Calculated properties

At the r²SCAN + Kubo-Greenwood on PBEsol geometries level, antimony atoms randomly occupying tantalum lattice sites in Ta (space group Im-3m) (concentration of 3.0 per 100 host sites, no thermal vibrations, isotropic average) shows a residual resistivity ρ_0 of 20.7 uOhm cm and a residual resistivity per unit defect concentration of 6.9 μΩ cm per % of sites.
According to PBEsol + Kubo-Greenwood, randomly placed Ru atoms on Rh sites in Rh (space group Fm-3m) (25.0 per 100 lattice sites, atoms at rest, averaged over directions) has a residual resistivity ρ_0 of 8.2 uOhm cm and a residual resistivity per unit defect concentration of 0.33 μΩ cm per % of sites.
At the r²SCAN + Kubo-Greenwood on PBEsol geometries level, randomly placed Re atoms on Ir sites in Ir (space group Fm-3m) (2.9 per 100 lattice sites, atoms at rest, averaged over directions) (remark: spin-orbit coupling, which is left out, would probably raise it) shows a residual resistivity ρ_0 of 4.0 uOhm cm and a residual resistivity per unit defect concentration of 1.4 μΩ cm per % of sites.